Crystal & Symmetry & Case & Method & Result \\
\hline
monoclinic WCuRu3 & Cm, No. 8 & - & PET-OMat-S (machine-learned potential) & bulk modulus K 256 GPa \\
antiperovskite Ca3SnO & Pm-3m, No. 221 & ε_biax = +1.5% in the (110) plane, all other strains zero & PBE0 & theoretical lowest direct bandgap 1.098 eV \\